Task: estimate the GW (G₀W₀@HSE06) result for Li2CdSiSe4 [Pmn2_1, #31].
Answer: calculated Eg^dir 3.715 eV and median ħω of optical transitions 7.723 eV